Simulation summary

When P2Pd4SbSr [P4/mmm, No. 123] is calculated with r2SCAN, the imaginary dielectric function ε2 (interband only) at 3 eV is 8.8 and the imaginary dielectric function ε2 (interband only) at 5 eV is 6.1.
We ran r2SCAN+rVV10 on zirconium silicon telluride [P4/nmm, No. 129] and found that its imaginary dielectric function ε2 (interband only) at 0.5 eV is 45, its imaginary dielectric function ε2 (interband only) at 0.75 eV is 15, its imaginary dielectric function ε2 (interband only) at 1 eV is 8.1, its imaginary dielectric function ε2 (interband only) at 1.25 eV is 9.1, its imaginary dielectric function ε2 (interband only) at 1.5 eV is 9.1 and its imaginary dielectric function ε2 (interband only) at 2 eV is 10.
We ran r2SCAN on GaMg2Pt9 [P4/mmm, No. 123] and found that its magnitude of the Ga quadrupole coupling constant is 0.987 MHz and its highest nuclear quadrupole resonance frequency of gallium is 0.494 MHz.
When GaRhRuSn [F-43m, No. 216] is calculated with r2SCAN, the average volume per atom is 15.1 Å3/atom.
We ran r2SCAN+rVV10 on Cl5CsTi [Imm2, No. 44] and found that its dNN(Ti–Cl) is 2.23 Å and its dNN(Cs–Cl) is 3.45 Å.
We ran r2SCAN on Al2MgPt2Sr [P-3m1, No. 164] and found that its shear modulus G is 36.2 GPa, its Young's modulus is 94.2 GPa, its Poisson's ratio is 0.30, its crystal density is 7.54 g/cm^3, its B is 75.4 GPa and its universal elastic anisotropy index is 0.66.
When Al2O3 [P2/c] is calculated with r2SCAN, the effective mass of electrons is 0.41 m_e.
We ran r2SCAN+rVV10 shifted to the HSE06 gap on C10H17N5O5 [P21] and found that its refractive index at 589 nm at 32° to the c axis is 1.63, its refractive index along the b axis at 589 nm is 1.67 and its index of refraction at 589 nm along a principal axis tilted 15° from a is 1.68.
When C7H4Ag2O6S [C2/c] is calculated with r2SCAN+rVV10, the Bader volume averaged over Ag sites is 18.8 Å3, the Bader volume averaged over H sites is 4.3 Å3, the Bader volume averaged over C sites is 9.2 Å3, the Bader volume averaged over O sites is 14.2 Å3 and the Bader volume averaged over S sites is 5.1 Å3.
When FrO8S2V [P-3, No. 147] is calculated with HSE06, the maximum absolute site-projected moment within V spheres is 1.58 Bohr magnetons.
When As3La6P2S [C2/m, No. 12] is calculated with r2SCAN+rVV10, the density of states at the Fermi level is 0.20 per eV per atom.
When Sc8C3P2 [C2/m] is calculated with r2SCAN, the formation energy from the elements is -0.84 eV per atom.
When CoGe4Mn4Ni3 [Pm, No. 6] is calculated with r2SCAN, the maximum integrated spin magnetization within an atomic sphere is 3.69 Bohr magnetons.
When Ag2Mo3O12Se [P21/c, No. 14] is calculated with r2SCAN, the splitting of the top two valence bands is 0.00 eV.
We ran r2SCAN on Al5HfTi2 [I4/mmm, No. 139] and found that its color coordinate L* is 80, its CIE 1976 a* coordinate is 2, its CIELAB b* is 3 and its CIELAB chroma C* is 4.
We ran r2SCAN+rVV10 on LaRb3S6Y2 [C2/m, No. 12] and found that its Vzz at the La nucleus is 7.25 ×10²¹ V/m², its (Vxx − Vyy)/Vzz at the La site is 0.02, its magnitude of the La quadrupole coupling constant is 36.1 MHz, its highest nuclear quadrupole resonance frequency of lanthanum is 7.73 MHz, its Vzz at the Y nucleus is 2.05 ×10²¹ V/m² and its (Vxx − Vyy)/Vzz at the Y site is 0.02.
We ran r2SCAN on CdClH [P21/c, No. 14] and found that its Vzz at the Cd nucleus is -15.1 ×10²¹ V/m², its (Vxx − Vyy)/Vzz at the Cd site is 0.51, its Vzz at the H nucleus is 3.23 ×10²¹ V/m², its (Vxx − Vyy)/Vzz at the H site is 0.01, its magnitude of the H quadrupole coupling constant is 0.223 MHz and its highest nuclear quadrupole resonance frequency of hydrogen is 0.168 MHz.
We ran r2SCAN+rVV10 on germanium monosulfide [P21/m, No. 11] and found that its Bader volume averaged over Ge sites is 17.3 Å3 and its Bader volume averaged over S sites is 25.8 Å3.
When IrNi9Ta2 [P-1, No. 2] is calculated with r2SCAN, the mean Bader effective charge QB of Ta is 1.31 e, the mean Bader effective charge QB of Ni is -0.20 e and the mean Bader effective charge QB of Ir is -0.83 e.
When BaN4ZnZr2 [Cmcm, No. 63] is calculated with r2SCAN, the c-axis hole mass mh,c is 1.2 m_e, the hole effective mass along the a axis is 1.2 m_e and the hole effective mass along the b axis is 2.9 m_e.
When AlCa2O5Rh [Cmc21, No. 36] is calculated with r2SCAN, the linear pressure coefficient of Eg is 12.4 meV/GPa, the calculated hydrostatic deformation potential of the gap (dE_g/dlnV) is -1.37 eV, the calculated hydrostatic deformation potential of the lowest direct gap (dE/d ln V) is -1.60 eV and the B is 110 GPa.
When Co4InS8 [F-43m, No. 216] is calculated with r2SCAN, the dNN(Co–S) is 2.23 Å and the dNN(In–S) is 2.42 Å.
We ran r2SCAN on olivine-type Lu2S4Zn and found that its DOS-weighted average of E − E_VBM over occupied S 3p states is -2.08 eV.
We ran r2SCAN on Ti5TaIr2 [P-4m2] and found that its magnetic moment per atom is 0.00 Bohr magnetons per atom.